Q: What does r2SCAN+rVV10 shifted to the HSE06 gap give for CsLa3CCl6 in C2/m?
A: The refractive index at 589 nm (at 25° from c) is 1.61, the refractive index at 589 nm (at 23° from a) is 1.69 and the refractive index at 589 nm (along b) is 2.40.

Task: estimate the r2SCAN+rVV10 result for C14H14CdN2O5 in P-1.
Answer: mean Bader charge (N) -1.34 e, mean Bader charge (H) 0.15 e, mean Bader charge (Cd) 1.34 e, mean Bader charge (C) 0.39 e and mean Bader charge (O) -1.26 e

Task: estimate the r2SCAN+U result for Cs3CuZn2F9 in C2/m.
Answer: energy of formation -2.6 eV/atom

Task: estimate the r2SCAN+rVV10 result for (NH4)4(HTeOF3)(HTeSO5F3)(SO4) in P1.
Answer: electron density of states mass 6.7 m_e, effective density of conduction states at 300 K 4.3e+20 per cm³, distance to the next conduction band 0.48 eV, hole mass 30 m_e, hole density of states mass 16 m_e and effective density of valence states at 300 K 1.6e+21 per cm³